Task: estimate the r2SCAN result for Hf on Al's site next to interstitial H in α-Al2O3 [R-3c] (charge -2, C1 symmetry, local vibrational mode: the highest of 3, an asymmetric Al-H-Hf stretch).
Answer: Δω_harm (H→D at the defect) -529.4 1/cm and harmonic H/D frequency ratio with the defect's H replaced by D 1.400

Task: estimate the PBE0-D3(BJ)//ωB97X-D3(BJ) result for gaseous SnHBr3 (name: tribromohydridotin) (remark: not checked against measurements).
Answer: IP_vert 10.36 eV, adiabatic ionisation potential (AIP) 9.95 eV, electron affinity at the fixed neutral geometry 0.88 eV, AEA 2.12 eV and vertical electron detachment energy of the anion 3.15 eV

Task: estimate the r2SCAN+rVV10 result for the reaction O-H* + HfCp2Me2 → O-Hf(C5H5)2Me* + CH4 (HfCp2Me2 = bis(cyclopentadienyl)dimethylhafnium) at a full inhibitor layer of trimethoxy(propyl)silane (bound by Si(nPr)(OMe)3 + H* → SiC5H13O2* + CH4O; 2.8 per nm²), less one molecule per cell, on a-SiO2 with a surface OH coverage of 4.1 per nm² (1.45 nm² cell) (remark: not checked against measurements; one patch of a glass that a learned potential made; the slab has a lower form).
Answer: transition-state level, with the zero of energy at the separated reactants 0.07 eV, E_TS − E_IS, with the adsorbed state as initial state (IS) 0.84 eV, increase in TS energy caused by the inhibitor, relative to the uninhibited surface, each at its best site 0.81 eV, E(adsorbed products) − E(separated reactants) -2.24 eV and E(separated products) − E(separated reactants) -1.90 eV

Task: estimate the BEEF-vdW on rev-vdW-DF2 geometries result for an ordered monolayer of the thiol C10H5F17S (R-SH → RS* + ½ H2, R = 1H,1H,2H,2H-perfluorodecyl) on bare Cu(111) substrate (remark: this kind of calculation missed its lab check; without the metal adatoms that real thiolates bind).
Answer: grafting density σ with minimum energy per molecule (σ = 2.6, 3.04 or 3.64) 3.04 molecules/nm²